r2SCAN+rVV10 predicts that the reaction Si-H + NH3 → Si-NH2 + H2 of one molecule with one Si-H bond in amorphous SiC:H dielectric whose H atomic fraction is 42% (represented by Si40C44H60) (at one 1.5 Å bond picked for a low transition state, with the attacked Si bonded to 1 H and 3 C, and the leaving H to 1 Si, with the molecule beside it, before it reacts) (remark: the glass is a bond-switching model) has a Si(attacked)–H(leaving) distance of 1.50 Å, a distance from the molecule-derived N to the attacked Si site of 3.30 Å, a distance d(N–H) between the molecule's N and the H being transferred of 1.02 Å and a leaving-H to transferred-H distance of 2.24 Å.